{"compound": "clean 2×1-reconstructed Si(001) surface", "system": "band of the P-H stretch of PH2 bonded to Si (2 modes per cell) at the reacting site after the step PH3(g) → PH2* + H* (at the two atoms of one dimer (bare Si and bare Ge)), 2.4 nm² cell", "method": "r2SCAN+rVV10", "remark": "not checked against measurements; this method's intensities are noisy on Si and Ge, and weak ones by twofold or more; the product may have lower forms", "IR intensity per cell with the field normal to the surface [km/mol]": 3.2}
{"compound": "a-SiO2 (4.1 OH/nm²)", "system": "band of the rock of CH3 bonded to N (the higher in wavenumber of 2 such; 3 modes per cell) at the reacting site before the step O-H* + O-Hf(NEtMe)3* → (O)2Hf(NEtMe)2* + HNEtMe (earlier: Hf(NEtMe)4 binds at O-H and loses NEtMe as HNEtMe), 1.5 nm² cell", "method": "PBEsol", "remark": "not checked against measurements; one small patch, and a learned potential made the glass", "IR intensity per cell with the field normal to the surface [km/mol]": 13}
{"compound": "hydroxylated α-Al2O3(0001), with 15.3 bridging OH per nm²", "system": "band of the bend of OH bonded to two Al (mixed with the bend of OH bonded to two Al and Hf; the 2nd highest in wavenumber of 3 such; one mode per cell) at the reacting site after the step O-H* + Hf(OMe)4 → O-Hf(OMe)3* + MeOH, 1.4 nm² cell", "method": "rev-vdW-DF2", "remark": "not checked against measurements; the product may have lower forms", "IR intensity per cell with the field normal to the surface [km/mol]": 0.0}
{"compound": "H-terminated Ge(111)", "system": "band of the wag of AsH2 bonded to Ge (one mode per cell) at the reacting site after the step AsH3(g) + H* → AsH2* + H2(g) (at a surface Ge atom), 1.2 nm² cell", "method": "r2SCAN+rVV10", "remark": "not checked against measurements; this method's intensities are noisy on Si and Ge, and weak ones by twofold or more; the product may have lower forms", "IR intensity per cell with the field normal to the surface [km/mol]": 3.1}
{"compound": "clean Si0.5Ge0.5(001)-2×1", "system": "band of the symmetric Si-Cl stretch of Cl bonded to Si (mixed with the Si-Si stretch of SiH bonded to two Cl and Si; one mode per cell) at the reacting site after the step SiH2Cl2(g) → SiHCl2* + H* (at the two atoms of one dimer (bare Si and bare Si)), 2.5 nm² cell", "method": "rev-vdW-DF2", "remark": "not checked against measurements; the product may have lower forms", "IR intensity per cell with the field normal to the surface [km/mol]": 18}
{"compound": "β-Si3N4(0001) (NH2: 6.0 nm⁻², NH: 6.0 nm⁻²)", "system": "band of the antisymmetric deformation of CH3 bonded to Si (4 modes per cell) at the reacting site after the step N-H* + SiMe2(NMe2)2 → N-SiMe2(NMe2)* + HNMe2, 1.5 nm² cell", "method": "r2SCAN+rVV10", "remark": "not checked against measurements; the product may have lower forms", "IR intensity per cell with the field normal to the surface [km/mol]": 4.2}
{"compound": "AlN(10-10) with 1 ML NH2 atop surface Al and 1 ML H atop surface N (one per site)", "system": "band of the Al-N stretch of NH2 bonded to Al (mixed with the motion of the slab's own bonds; the lower in wavenumber of 2 such; 2 modes per cell) at the reacting site before the step N-H* + Hf(NMe2)4 → N-Hf(NMe2)3* + HNMe2, 0.9 nm² cell", "method": "r2SCAN+rVV10", "remark": "not checked against measurements", "IR intensity per cell with the field normal to the surface [km/mol]": 1.5}
{"compound": "hydroxylated monoclinic HfO2(-111), with 2.3 terminal OH and 2.3 bridging OH per nm²", "system": "band of the O-H stretch of hydrogen-bonded OH bonded to two Hf (the higher in wavenumber of 2 such; one mode per cell) at the reacting site after the step O-H* + HfI4 → O-HfI3* + HI, 1.3 nm² cell", "method": "rev-vdW-DF2", "remark": "not checked against measurements; the product may have lower forms", "IR intensity per cell with the field normal to the surface [km/mol]": 10}
{"compound": "a-InGaZnO4 (6.9 OH/nm²)", "system": "band of the O-H stretch of hydrogen-bonded OH bonded to Ga and In (one mode per cell), 1.2 nm² cell", "method": "r2SCAN+rVV10", "remark": "not checked against measurements; one small patch, and a learned potential made the glass", "IR intensity per cell with the field normal to the surface [km/mol]": 9.0}
{"compound": "bare Ru(0001)", "system": "band of the C-N stretch of NH bonded to C and Ru (mixed with the bend of CH bonded to two C and Ru; one mode per cell) at the reacting site after the step aniline → NHPh* + H* (aniline dissociates at a bond to H), 1.0 nm² cell", "method": "rev-vdW-DF2", "remark": "not checked against measurements; the product may have lower forms", "IR intensity per cell with the field normal to the surface [km/mol]": 0.8}